Calculated properties

crystal & space group & system & theory & remark & result & measured \\
\hline
W6RhPt & P4/mmm & Zn substituting for Pt, 1 in 4 & DFT-PBE & - & density of states within about 0.4 eV of the Fermi level 0.796 states/eV per atom & - \\
Ga$_{2}$AlSbAs$_{2}$ & Imm2, No. 44 & (100) surface plane, 8.3 Å thick layer & DFT-PBE & doubtful: it includes the strain energy of another functional's geometry & surface energy 0.56 J/m² & - \\
HfTaNb$_{2}$C$_{4}$ & P4/mmm, No. 123 & $\mathrm{Sn_{Ta}}$, 1 in every 4 substituted & SCAN & - & density of states within about 0.4 eV of the Fermi level 0.297 states/eV per atom & - \\
ordered ZnS$_{0.25}$Se$_{0.75}$ & R3m, No. 160 & (11$\bar{2}$0) surface plane, 9.8 Å thick layer & DFT-r2SCAN & - & electron affinity 3.51 eV & - \\
MnFe$_{2}$Ni$_{3}$ & P2/m, No. 10 & - & DFT-PBEsol & - & volume 10.8 Å³ per atom & - \\
VSnS$_{4}$ & P2/m, No. 10 & ultrathin sheet, 2-layer slab & vdW-DF-cx & - & cleavage energy 0.42 J/m² & - \\
tiemannite (HgSe) & - & (110) surface plane, 15.5 Å thick layer & DFT-PBE & - & ionization potential 5.29 eV & HgSe (F-43m): ionisation energy 5.8 eV (photoelectric threshold) \\
WMoSi4 & - & (100) film, about 8 Å thick ({001} on the underlying tetragonal axes), with As for the outermost Si & AM05 & - & work function 4.66 eV & - \\